Calculated properties

Crystal & Case & Method & Remark & Electron affinity (EA) [eV] \\
\hline
Al4TeSeS2 & freestanding sheet & PBE+D3(BJ) & doubtful & 3.6 \\
BiSbS3 & freestanding sheet & HSE06@PBE & - & 5.1 \\